WC predicts that NbPt5Zn2 (#139) (remark: doubtful: it includes the strain energy of another functional's geometry) has a formation energy per atom of -0.67 eV/atom.